compound & space group & system & functional & result \\
\hline
K2NiF4-type distrontium ruthenate & - & - & r2SCAN meta-GGA & reaction energy for O2 evolution 4.53 eV per molecule; weight fraction released as O2 in the first step 4.7 % \\
Pd4CdSi2 & P42/mnm & - & r2SCAN meta-GGA & V/N 15.5 Å3/atom \\
Sc5Al & Cmmm & - & r2SCAN meta-GGA & V/N 23.0 Å3/atom \\
Al2 Au1 Th1 & Cmcm & (112) surface & the study of adsorption in HSE06 (starting from r²SCAN's structures) & energy of adsorption of COOH from the Heyd–Scuseria–Ernzerhof (HSE06) functional -2.00 eV; energy of adsorption of HCOO from the Heyd–Scuseria–Ernzerhof (HSE06) functional -3.32 eV; HSE06-calculated ΔΔE_ads(COOH − HCOO) 1.328 eV \\
Al6 Nb1 Zr1 & P4/mmm & H_i center & r2SCAN meta-GGA & interstitial hydrogen binding energy -0.23 eV; ΔV_rel(H_i) 1.2 Å³; difference in total cell magnetic moment (with minus without one interstitial H atom) 0.00 Bohr magnetons \\
Ga1 N2 Y3 & P63/mmc & - & r2SCAN meta-GGA & shear modulus 75 GPa; modulus of elasticity 183 GPa \\
S4 Y2 Zn1 & Pnma & - & r2SCAN meta-GGA & computed band gap Eg 2.79 eV \\
GaSn15O32 & Fmmm & - & B3LYP & enthalpy of formation -1.61 eV atom⁻¹ \\
Lu11 O48 Ta1 Y12 & P1 & (1-11) surface & r2SCAN meta-GGA & γ_surf 1.10 J/m2 \\
C5 Ta2 Zr3 & R-3m & - & DFT (PBEsol) & V/N 11.9 Å3/atom \\
Al2 Mg1 N4 Si1 & Pmn21 & (210) surface & r²SCAN+rVV10 & semilocal ionization energy 6.16 eV; electron affinity (semilocal DFT) 1.28 eV \\
B2 Be1 C2 & Pmmn & - & HSE06 hybrid DFT & computed band gap Eg 1.09 eV \\
La4Bi2O & I4mm & - & r²SCAN+rVV10 & calculated density 7.90 g cm⁻³; energy above the convex hull of competing phases 54 meV per atom; cohesive energy 5.19 eV atom⁻¹; N(EF) 0.56 per eV per atom \\
Ga7 La8 Mg1 O24 & P-1 & - & HSE06 hybrid DFT & V/N 11.9 Å3/atom \\
Ba1 S2 Zn1 & Pnma & - & r²SCAN+rVV10 & calculated density 4.53 g cm⁻³; energy above the convex hull of competing phases 27 meV per atom; cohesive energy 4.22 eV atom⁻¹ \\
As4 In2 Sn1 Zn1 & I-42m & - & r²SCAN+rVV10 & calculated density 5.58 g cm⁻³; energy above the convex hull of competing phases 6 meV per atom; cohesive energy 3.13 eV atom⁻¹ \\